Simulation summary

## BaAu5 [P6/mmm], Sr substituting for Ba, 1 in 6
DFT-r2SCAN results
average bond length at the dopant site (18 nearest neighbors): 3.556 Å
volume change per atom: -0.709 %